First-principles data

| Formula | System | Method | Remark | ¹¹⁵In isotropic hyperfine constant [MHz] | Axial component of the ¹¹⁵In hyperfine tensor, (A∥ − a_iso)/2 [MHz] |
|---|---|---|---|---|---|
| bixbyite indium oxide | Ir_In, charge +3, spin 3/2, on the In site with 6 O at a mean 2.18 Å, about S6 symmetry, nucleus: In with 6 O at 2.12 to 2.26 Å, 6.12 Å from the atom with the most spin, mean of 6 alike | PBEsol on HSE06 geometries | the isotropic part lacks core polarization | -2.14 | 0.16 |